DFT results

formula & space group & case & method & result \\
\hline
Os2TiAl & P4/mmm & (100) facet & r2SCAN & γ_surf 2.86 J m-2 \\
Si3C2 & I4_1/amd & - & r2SCAN+rVV10 & average volume per atom 11.7 Å^3/atom \\
SrHf2N3 & Immm & - & r2SCAN & smallest principal plasma frequency ħω_p 4.66 eV; E_p,mid/E_p,max of the three principal plasma energies 1; flat-surface solar absorptance 48 %; luminous transmittance in daylight (10 nm film) 91 %; −Re(ε)/Im(ε) at a wavelength of 633 nm 0.03; reflectivity R(λ = 633 nm) 20 % \\
CaPb5 & P4/mmm & (100) facet & r2SCAN & γ_surf 0.43 J m-2 \\